Calculations on MgZnO₂:W (space group Pmc2₁) with W substituting 6.25% of Mg, [W_Mg] = 1.3×10²¹ cm⁻³ (ordered alloy, periodic neutral dopants, undoped r2SCAN lattice, site symmetry m, no SOC) with TASK on r2SCAN geometries (remark: not checked against measurements; another form is close in energy, and other methods may prefer it) yield a calculated mean energy of the minority-spin W d level in the gap (above the valence band edge) of 3.17 eV, a calculated bottom of the minority-spin W d level in the gap (above the valence band edge) of 3.11 eV, a calculated top of the minority-spin W d level in the gap (above the valence band edge) of 3.23 eV, a filling of the minority-spin W d level in the gap of 100 % and a share on W of the minority-spin W d level in the gap of 27 %.